{"compound": "AgPdSr2", "space_group": "P4/mmm", "method": "PBEsol", "lowest Γ-point phonon frequency excluding acoustic modes (imaginary reported as negative) [1/cm]": 64.62}
{"compound": "CoPt3Ni3", "space_group": "R3m", "method": "PET-OMat-S (machine-learned potential)", "lowest Γ-point phonon frequency excluding acoustic modes (imaginary reported as negative) [1/cm]": 42.64}